compound & symmetry & case & method & remark & surface energy γ [J/m2] \\
\hline
MoPt2-type VPt2(001) & - & 4.2 Å film & r2SCAN+rVV10 & doubtful: it includes the strain energy of another functional's geometry & 2.81 \\
CsKF2(110) & P4/mmm & 8.8 Å film & PBE+D3 & - & 0.25 \\
Ge2N2O(010) & Cmc2_1 & 5.8 Å film & PBEsol & - & 1.62 \\
vacancy-ordered double perovskite cesium hexachloroplumbate(IV) & Fm-3m & (110) surface plane, 11.5 Å film & PBE & - & 0.07 \\
Hg4ZnSe5(11-20) & R3m & 4.3 Å film & PBEsol & - & 0.17 \\
Ti2CN(110) & P4/mmm & 8.5 Å film & LDA & doubtful: it includes the strain energy of another functional's geometry & 1.82 \\
CdHgZnS3(11-20) & P3m1 & 4.0 Å film & PBEsol & - & 0.28 \\
BiAlO3(001) & C2/m & 13.5 Å film & PBE & - & 0.39 \\
CaPd2As2(100) & I4/mmm & 6.4 Å film & PBEsol & - & 0.94 \\
α-quartz beryllium fluoride(0001) & P3_121 & 8.7 Å film & PBEsol & - & 0.88 \\
BaBiO2Cl(100) & Cmcm & 11.6 Å film & r2SCAN+D3(BJ) & - & 1.04 \\
half-Heusler LuNiSb(110) & - & 4.4 Å film & optB88-vdW & doubtful: it includes the strain energy of another functional's geometry & 1.36 \\
Hf6Al2CN(110) & C2/m & 6.3 Å film & PBEsol & - & 2.49 \\
Cd3Zn3TeS2Se3(10-10) & P31m & 18.9 Å film & PBE & - & 0.25 \\
Ba2ScCAs(11-20) & P-6m2 & 6.3 Å film & AM05 & doubtful: it includes the strain energy of another functional's geometry & 0.44 \\
L11 NiCu(10-10) & - & 5.7 Å film & r2SCAN & doubtful: it includes the strain energy of another functional's geometry & 2.15 \\